Simulation summary

Q: What does MACE-MPA-0 (machine-learned potential) give for Mg5ZnO6 (P31m)?
A: The energy of mixing from ZnO and MgO in the P63mc structure is -5.774 meV/atom.